We ran HSE06 + Boltzmann transport with a constant relaxation time on ZrPtGe (Pnma, no. 62) (r²SCAN meta-GGA geometry, axes labelled c, a, b from longest to shortest) (remark: the same calculation in r2SCAN missed its lab check on Hall coefficients for a constant mean free path; its Fermi surface is small, so slight doping could change this greatly) and found that its ordinary low-field Hall coefficient R_H for B ∥ a at 295 K (negative for electrons) is -211 ×10⁻¹⁰ m³/C, its ordinary low-field Hall coefficient R_H for B ∥ b at 295 K (negative for electrons) is 59.6 ×10⁻¹⁰ m³/C, its ordinary part of the weak-field Hall coefficient at 295 K for H//c (R_H < 0 if electron-like) is 132 ×10⁻¹⁰ m³/C and its direction-averaged initial slope dρ_H/dB of the ordinary Hall resistivity at 295 K (negative if electron-like) is -6.49 ×10⁻¹⁰ m³/C.

When Cu7Cd4As (Pnnm, no. 58) (r2SCAN-optimized geometry with lattice parameters c < a < b) is calculated with HSE06 + Boltzmann transport with a constant mean free path (remark: the same calculation in r2SCAN missed its lab check; a component's sign depends on the scattering that is assumed), the ordinary low-field Hall coefficient R_H for B ∥ a at 295 K (negative for electrons) is 0.946 ×10⁻¹⁰ m³/C, the ordinary low-field Hall coefficient R_H for B ∥ b at 295 K (negative for electrons) is 0.496 ×10⁻¹⁰ m³/C, the ordinary part of the weak-field Hall coefficient at 295 K for H//c (R_H < 0 if electron-like) is 2.34 ×10⁻¹⁰ m³/C and the direction-averaged initial slope dρ_H/dB of the ordinary Hall resistivity at 295 K (negative if electron-like) is 1.26 ×10⁻¹⁰ m³/C.

When Ba2Bi (I4/mmm, no. 139) (after r2SCAN structural relaxation) is calculated with r2SCAN with spin–orbit coupling + Boltzmann transport with a constant mean free path (remark: the same calculation in r2SCAN missed its lab check; without dispersion, so weakly bound layers or chains may lie too far apart; the mean Hall coefficient's sign depends on the scattering that is assumed; so anisotropic that a polycrystal's value can lie far from the mean), the ordinary low-field Hall coefficient R_H for B ∥ a at 295 K (negative for electrons) is -31.3 ×10⁻¹⁰ m³/C, the ordinary part of the weak-field Hall coefficient at 295 K for H//c (R_H < 0 if electron-like) is -1.87 ×10⁻¹⁰ m³/C and the direction-averaged initial slope dρ_H/dB of the ordinary Hall resistivity at 295 K (negative if electron-like) is -21.5 ×10⁻¹⁰ m³/C.

When LiAg2Ge (Fm-3m) (r2SCAN structure) is calculated with LAK + Boltzmann transport with a constant relaxation time (remark: the same calculation in r2SCAN missed its lab check on Hall coefficients for a constant mean free path), the ordinary Hall effect (OHE) coefficient at 295 K (weak field, negative for electrons) is 2.03 ×10⁻¹⁰ m³/C.